Calculated properties

Formula; Space group; Functional; Result
Ni5 Pd1 Te12; C2/m; r2SCAN+rVV10; "average Bader volume of Ni 12.3 Å3; average Bader volume of Pd 17.9 Å3; average Bader volume of Te 28.9 Å3"
ZrTi2TaN4; P2/m; r²SCAN; "average Bader volume of Zr 10.8 Å3; average Bader volume of Ti 8.0 Å3; average Bader volume of Ta 11.1 Å3; average Bader volume of N 11.4 Å3"
In1 Nb1 Ta1; I4mm; r²SCAN; "average Bader volume of Ta 19.1 Å3; average Bader volume of Nb 17.7 Å3; average Bader volume of In 21.0 Å3"
pyrochlore bismuth zirconate; -; r²SCAN; "average Bader volume of Bi 17.6 Å3; average Bader volume of Zr 10.1 Å3; average Bader volume of O 14.1 Å3"
Cu6 Hf1 Y1; Pmm2; r²SCAN; "average Bader volume of Y 14.4 Å3; average Bader volume of Hf 13.8 Å3; average Bader volume of Cu 15.3 Å3"
Ag1 Cl3 H4 N1; P-4m2; r²SCAN; "average Bader volume of Ag 15.5 Å3; average Bader volume of N 15.8 Å3; average Bader volume of H 3.2 Å3; average Bader volume of Cl 28.8 Å3"
Se4 Ti5; I4/m; r²SCAN; "average Bader volume of Ti 11.8 Å3; average Bader volume of Se 26.7 Å3"
Mg3Pt2Sn; Pmc21; r²SCAN; "average Bader volume of Mg 6.2 Å3; average Bader volume of Pt 35.2 Å3; average Bader volume of Sn 21.5 Å3"
Co1 Pd1 Sn1 Ti1; F-43m; r²SCAN; "average Bader volume of Ti 10.4 Å3; average Bader volume of Co 14.8 Å3; average Bader volume of Pd 18.7 Å3; average Bader volume of Sn 18.1 Å3"
HfAu5; C2/m; r²SCAN; "average Bader volume of Hf 12.6 Å3; average Bader volume of Au 19.1 Å3"
barium bismuth oxyborate; P21/m; r²SCAN; "average Bader volume of Ba 24.5 Å3; average Bader volume of Bi 20.6 Å3; average Bader volume of B 1.2 Å3; average Bader volume of O 14.5 Å3"
La1 Pd2 Si2; I4/mmm; r²SCAN; "average Bader volume of La 20.5 Å3; average Bader volume of Pd 19.1 Å3; average Bader volume of Si 16.3 Å3"
sodium orthoplumbate; P-1; r²SCAN; "average Bader volume of Na 9.1 Å3; average Bader volume of Pb 20.1 Å3; average Bader volume of O 20.3 Å3"
Be2 Cs1 F8 Tl1; C2/m; r²SCAN; "average Bader volume of Cs 36.7 Å3; average Bader volume of Tl 14.7 Å3; average Bader volume of Be 1.3 Å3; average Bader volume of F 16.1 Å3"
C9H10N4S2; P-1; r2SCAN+rVV10; "average Bader volume of C 9.9 Å3; average Bader volume of H 5.7 Å3; average Bader volume of N 14.6 Å3; average Bader volume of S 26.3 Å3"
Ba1 La5 Zn4; P4/mmm; r²SCAN; "average Bader volume of Ba 42.5 Å3; average Bader volume of La 30.8 Å3; average Bader volume of Zn 28.2 Å3"
Fe2CrO4; P41; r2SCAN+U; "average Bader volume of Fe 9.3 Å3; average Bader volume of Cr 7.5 Å3; average Bader volume of O 12.0 Å3"
Au1 Bi1 La1; C2/m; r2SCAN+rVV10; "average Bader volume of La 23.7 Å3; average Bader volume of Au 26.1 Å3; average Bader volume of Bi 33.0 Å3"
ordered Ta0.8Nb0.2Mn; P4/mmm; r²SCAN; "average Bader volume of Ta 14.5 Å3; average Bader volume of Nb 14.1 Å3; average Bader volume of Mn 13.8 Å3"
RbVPS5; C2/m; r2SCAN+rVV10; "average Bader volume of Rb 27.5 Å3; average Bader volume of V 9.1 Å3; average Bader volume of P 9.9 Å3; average Bader volume of S 30.1 Å3"
C15H15NO5; P-1; r2SCAN+rVV10; "average Bader volume of C 9.0 Å3; average Bader volume of H 6.1 Å3; average Bader volume of O 16.6 Å3; average Bader volume of N 10.6 Å3"
Ir2 Se1 Te3 Y6; C2/m; r2SCAN+rVV10; "average Bader volume of Y 16.1 Å3; average Bader volume of Ir 34.9 Å3; average Bader volume of Te 40.4 Å3; average Bader volume of Se 32.6 Å3"
Fe1 Sn2 Y6; P-62m; r²SCAN; "average Bader volume of Y 20.3 Å3; average Bader volume of Fe 40.8 Å3; average Bader volume of Sn 44.8 Å3"
La3 O1 S3; Pnma; r²SCAN; "average Bader volume of La 21.5 Å3; average Bader volume of O 14.4 Å3; average Bader volume of S 27.8 Å3"
BaAs2O6; P-31m; r²SCAN; "average Bader volume of Ba 25.7 Å3; average Bader volume of As 6.0 Å3; average Bader volume of O 14.0 Å3"
Cd3 F4 Se1; Cc; r²SCAN; "average Bader volume of Cd 16.8 Å3; average Bader volume of Se 32.8 Å3; average Bader volume of F 14.6 Å3"
La3 O7 Tc1; Cmcm; r²SCAN; "average Bader volume of La 18.2 Å3; average Bader volume of Tc 9.7 Å3; average Bader volume of O 13.7 Å3"
silver chromate; I-42m; r²SCAN; "average Bader volume of Ag 21.6 Å3; average Bader volume of Cr 7.2 Å3; average Bader volume of O 15.8 Å3"
Sc3 Zr2; C2/m; r²SCAN; "average Bader volume of Sc 20.4 Å3; average Bader volume of Zr 29.9 Å3"
Ba2 La3 Sn4; P21/c; r²SCAN; "average Bader volume of Ba 31.4 Å3; average Bader volume of La 27.6 Å3; average Bader volume of Sn 45.7 Å3"
Cl4 Li1 Rb1 Sn1; P21/m; r2SCAN+rVV10; "average Bader volume of Rb 28.9 Å3; average Bader volume of Li 3.3 Å3; average Bader volume of Sn 23.6 Å3; average Bader volume of Cl 33.9 Å3"
Th2Pd2In; P4/mbm; r²SCAN; "average Bader volume of Th 23.2 Å3; average Bader volume of Pd 23.4 Å3; average Bader volume of In 26.9 Å3"